{"formula": "AlInNSb", "sg": "P3m1, no. 156", "case": "(11-20) slab, t_film = 5.8 Å", "xc": "r²SCAN", "mean distance to the closest neighbouring atom [Å]": 2.097, "separation of the film's two opposite outermost atomic planes [Å]": 4.987, "shortest interatomic contact [Å]": 1.787}
{"formula": "Y4CTe2", "sg": "C2/m, no. 12", "case": "(1 1 0) slab, t_film = 10.9 Å", "xc": "r²SCAN", "mean distance to the closest neighbouring atom [Å]": 2.589, "separation of the film's two opposite outermost atomic planes [Å]": 9.983, "shortest interatomic contact [Å]": 2.205}
{"formula": "Nb2Ru3Al", "sg": "P4/mmm", "case": "(110) surface, 6.6 Å film", "xc": "r²SCAN", "mean distance to the closest neighbouring atom [Å]": 2.610, "separation of the film's two opposite outermost atomic planes [Å]": 4.577, "shortest interatomic contact [Å]": 2.541}
{"formula": "IrV8", "sg": "I4/mmm, no. 139", "case": "(1 0 0) slab, t_film = 8.9 Å", "xc": "r²SCAN", "mean distance to the closest neighbouring atom [Å]": 2.490, "separation of the film's two opposite outermost atomic planes [Å]": 7.461, "shortest interatomic contact [Å]": 2.372}